Simulation summary

We ran DFT-r2SCAN on V$_{5}$O$_{20}$P$_{3}$ in P4/n and found that its formation energy is -2.44 eV per atom.

When Zn$_{8}$Be$_{8}$Ge$_{15}$RuN$_{32}$ in P-4 is calculated with the Bethe-Salpeter equation (on r²SCAN's bands), the binding energy of the lowest singlet exciton by the Bethe-Salpeter equation is 1.359 eV and the height of the lowest singlet exciton above the lowest triplet is 329.6 meV.

When Ru$_{4}$Tc$_{4}$WTi$_{4}$Sc$_{3}$ in Fm-3m is calculated with DFT-r2SCAN, the volume is 15.2 Å³ per atom.

When LiYC in P42/mmc (no spin) is calculated with DFT-r2SCAN, the volume is 16.5 Å³ per atom.

When hexagonal magnesium boronitride is calculated with DD-RSH-CAM, the calculated band gap is 3.54 eV.

We ran DFT-r2SCAN on Zn$_{8}$Au$_{7}$Ag$_{12}$Rh in R3m and found that its volume is 16.4 Å³ per atom.

We ran DFT-HSE06 on CaHf(PO4)2 in Pnma and found that its net magnetic moment is 0.00 μB per atom.

We ran DFT-r2SCAN on Sc2NiAs in Pmmn and found that its density is 4.93 g/cm³, its energy above competing phases is 70 meV/atom, its cohesive energy is 4.85 eV/atom and its states at Fermi level is 0.42 per eV per atom.

We ran DFT-r2SCAN on a (001)-oriented surface of HfSc$_{2}$N$_{3}$ in Immm and found that its surface energy is 1.53 J/m².

When CsC$_{6}$O$_{3}$NH$_{4}$ in P2$_{1}$/c is calculated with DFT-r2SCAN, the net magnetic moment is 0.00 μB per atom.

When a (110)-oriented surface of GaHf$_{4}$Ge in I422 is calculated with DFT-r2SCAN, the surface energy is 2.43 J/m².

When a (101)-oriented surface of Co$_{4}$Ge$_{3}$As in Pmn2$_{1}$ is calculated with DFT-r2SCAN, the surface energy is 1.55 J/m².

When a gallium substitutional on silicon (Ga$_{\mathrm{Si}}$) in BeSiSb$_{2}$ in I-42d is calculated with the study of a defect (r²SCAN, against HSE06's band edges), the defect's formation energy in mid-gap, under the growth that favours it is -0.06 eV.

When Ga$_{16}$ZnLa$_{8}$O$_{35}$ in C2/m is calculated with DFT-HSE06, the calculated band gap with spin-orbit coupling is 1.25 eV, the density is 5.84 g/cm³ and the energy above competing phases is 163 meV/atom.

When a (100)-oriented surface of manganese nickel nitride antiperovskite is calculated with DFT-r2SCAN, the surface energy is 1.49 J/m².

We ran DFT-r2SCAN on MnCu$_{5}$Se$_{4}$ in Imma and found that its density is 6.18 g/cm³, its energy above competing phases is 28 meV/atom, its cohesive energy is 3.58 eV/atom and its states at Fermi level is 0.49 per eV per atom.